Computed values

HSE06 gives Cs2Rb2Ag2PAs (Pm) an energy of mixing from Cs4Ag2PAs and Rb4Ag2PAs in the Amm2 structure of 2.181 meV/atom.